Simulation summary

At the HSE06 level, hexagonal Al4Mg2Mn2Mo3O16 (space group P6_3mc) shows a formation enthalpy of -2.5 eV atom⁻¹.